At the r²SCAN level, SrO (No. 194) shows a net moment of 0.00 μB per atom.
According to r²SCAN, LiClO₄ (No. 62) has a bulk modulus of 30 GPa.
According to r²SCAN+rVV10, GaZnLa₃S₇ (No. 173) has a volume of 23.0 Å³ per atom.
According to HSE06, TlMgF3 (P63/mmc) has a theoretical band gap of 5.81 eV.